Computed values

[DFT (LDA)] AgPAsN in C2, C2 ordering, 36% unlike pairs (remark: doubtful: the cells may differ in a second way, such as a distortion that only some of them made, so their differences needn't come from the stated change): density of states within about 0.4 eV of the Fermi level = 0.222 states/eV per atom
[DFT-HSE06] Cd4HgSe2Te3 in R3m, +2.4% uniaxial strain along [11-20]: mean transverse strain = -0.798 %
[DFT-PBEsol] CaAl2ZrO6 in R3: hole mass (harmonic mean over directions) = 1.787 m_e
[SevenNet-0 (machine-learned potential)] Au2SiTe3 in Cm: lowest optical phonon at the zone centre (negative if imaginary) = 13.82 cm⁻¹
[DFT-PBEsol] Ba2GaAgO4 in P4/mmm: shear modulus (Hill average) = 35.77 GPa, Young's modulus (Hill average) = 95.50 GPa, elastic constant C11 = 155.2 GPa, elastic constant C12 = 74.35 GPa, elastic constant C13 = 63.70 GPa
[DFT-PBEsol] IrPt2PdSi4 in Pm, -1% biaxial strain in the (010) plane: density of states within about 0.2 eV of the Fermi level = 0.230 states/eV per atom, energy relative to the unstrained cell = 2.294 meV/atom, mean in-plane stress, positive in tension = -2.556 GPa
[DFT-PBEsol] CuTiN2 in Pnma: density of states within about 0.4 eV of the Fermi level = 0.275 states/eV per atom
[MACE-MPA-0 (machine-learned potential)] Ga2B2P3Sb in R3m, under biaxial strain of +1.5% in the (0001) plane: volume = 18.3 Å³/atom
[DFT-PBEsol] Fe3Ni2 in P4/mmm: density of states within about 0.2 eV of the Fermi level = 0.719 states/eV per atom, spin polarisation near the Fermi level = -9.27 %, largest spin moment on one atom = 2.510 μB [observed: Fe0.6Ni0.4 (alloy, Fm-3m): ordered moment = 2.44 μB (polycrystal, for Fe, 298 K, disordered, neutron scattering)]
[MS2] MgGa2Se2S2 in C2, keeping the MgAl2Se2S2 lattice: electron effective mass = 0.21 m_e
[PET-MAD-S 1.6 (machine-learned potential)] W6NiGa in Pm-3, +1.2% biaxial strain in the (110) plane: volume = 15.3 Å³/atom
[DFT-PBEsol] ScCo2Ga4 in I4/mmm, pressurized to 8 GPa: density of states within about 0.2 eV of the Fermi level = 0.777 states/eV per atom, spin polarisation near the Fermi level = 0.67 %, largest spin moment on one atom = 0.092 μB
[DFT-HSE06] MnCr2SiSe6 in R3 (remark: doubtful: it includes the strain energy of another functional's geometry): formation energy = -0.67 eV/atom
[DFT-HSE06] MgHfSi2O7 in C2: onset of strong absorption (10 per μm) = 7.631 eV, reflectance at 589 nm = 6.715 %, refractive index at 589 nm = 1.700, extinction coefficient at 589 nm = 0.000, refractive index at 193 nm = 1.920, extinction coefficient at 193 nm = 0.000
[DFT-HSE06] Zn2SnTe3 in P-3m1: calculated band gap = 0.00 eV
[DFT (LDA)] Mg3Pb4S3Se4 in R3m: calculated band gap = 0.26 eV